Computed values

Within DFT-r2SCAN, AlB2-type niobium diboride is found to have an incompressibility of 297 GPa. AgCrTa2 (P4/mmm) was studied in DFT-r2SCAN, where its incompressibility equals 187 GPa.